Simulation summary

loss of one H atom from adsorbed CH3C(CH2)CH2 to the Mo(110) surface, leaving CH3C(CH)CH2* and H* by RPBE//rev-vdW-DF2 (remark: not checked against measurements) => energy change of the surface reaction, each species adsorbed on its own -0.36 eV
extra Mg atom in porous organosilicate dielectric (SiCOH) with 2 CH3 : 3 Si, Fermi energy at midgap by HSE06 on r2SCAN geometries (remark: not checked against measurements; the glass is a bond-switching model) => minimum-energy charge state q 2 e
antipolar o-ZrO2 (Pbca) with 3.12% Mg cation substitution compensated by 1.56% vacancies on the O sublattice, epitaxially strained to the (001) plane of the polar phase at -3% biaxial strain, in its own lowest-energy orientation, single Zr31MgO63 SQS by HSE06 on r2SCAN+rVV10 geometries (remark: not checked against measurements) => energy above the polar Pca2_1 film -71.4 meV per formula unit
reaction Ru(CH3C(O)CHC(CH2)O)(acac)2* → Ru(acac)2* + CH3C(O)CHC(CH2)O* on Ru(10-15), acac: acetylacetonate by RPBE//rev-vdW-DF2 (remark: this method puts whole depositions too far uphill) => energy change of the surface reaction, each species adsorbed on its own -1.37 eV
monolayer WS2 sandwiched between two MoS2 monolayers in the AbA CaC AbA configuration, site letters run upward, cations lowercase and anions uppercase, layers constrained to equal in-plane lattice constants by rev-vdW-DF2 (remark: not checked against measurements) => valence band maximum with respect to the top-surface vacuum level -5.545 eV, conduction-band minimum (CBM) measured from the upper-surface vacuum level -4.432 eV
wurtzite AlN in P63mc, C on N's site next to Li on Al's site, in its lowest form at each charge by DFT-r2SCAN (remark: not checked against measurements) => charge-state -1 relaxation volume, Fermi level pinned to the valence band edge 6.3 Å3, trace of the relaxation volume tensor for q = -1, EF at the CBM -0.5 Å3, formation energy shift per percent of tensile biaxial (001) strain, q = -1, at EF = EV -341 meV/%, formation energy strain slope, uniaxial tension ∥ [100], q = -1, EF − E_VBM = 0 -121 meV/%
clean (100) surface of TiN, reaction Ru(C6H6)(chd) → Ru(chd)* + C6H6* (and then C6H6 leaves to the gas; Ru(C6H6)(chd) = (benzene)(1,3-cyclohexadiene)ruthenium), 1.16 nm² slab cell, gas phase at 10 Pa by transition-state theory on rev-vdW-DF2//r2SCAN+rVV10 (remark: this method missed its lab check on sticking probabilities; a higher saddle may lie on the way; the adsorbed molecule has a nearly broken bond) => Ea(from adsorbed state, 250 °C) in the Arrhenius rate law 0.23 eV, lg(k/s⁻¹) for the reaction starting from the adsorbed state, 250 °C 11.4
an isolated pair of neutral Sr and Ta atoms, lowest electronic state found by scalar-relativistic r2SCAN => splitting between the two lowest-energy electron configurations found (R = 1.3 Å) 0.82 eV, splitting between the two lowest-energy electron configurations found (R = 1.4 Å) 0.29 eV, splitting between the two lowest-energy electron configurations found (R = 1.5 Å) 0.11 eV, splitting between the two lowest-energy electron configurations found (R = 1.6 Å) 0.32 eV, splitting between the two lowest-energy electron configurations found (R = 1.8 Å) 0.09 eV, splitting between the two lowest-energy electron configurations found (R = 2 Å) 0.23 eV
Ag in place of one Si atom 0.6 Å below the Co/Si-terminated CoSi(100) surface, Ag relaxes off the site by r2SCAN+rVV10 on rescaled rev-vdW-DF2 geometries (remark: the same calculation in rev-vdW-DF2 missed its lab check on pure metals; the slab may have a lower magnetic state; the clean slab may be magnetic) => substitutional formation energy E_form (Ag supplied by solid silver, Si removed to solid silicon) 2.29 eV
hexagonal InN, P incorporated on the N sublattice, atoms exchanged with reservoirs of the pure elements by r2SCAN with HSE06 band edges (remark: an unsure finite-size correction; not checked against measurements) => formation energy with the Fermi level at midgap 0.60 eV, favoured charge state with the Fermi energy at the middle of the band gap 0.00 e
the gas-phase dissociation PO2Cl → PO2 + Cl by ωB97M-V//ωB97X-D3(BJ) (remark: not checked against measurements) => energy required to break the bond at T = 0 K 3.49 eV
epsilon-Ti2N in P42/mnm, r2SCAN structure by LAK => average carrier speed at the Fermi level 4.20 ×10⁵ m/s